| compound | space group | functional | remark | maximum zone-center phonon frequency (no LO-TO splitting) [cm-1] |
|---|---|---|---|---|
| Fe6AlSi | P4/mmm | PET-OMat-S (machine-learned potential) | without LO-TO splitting | 350 |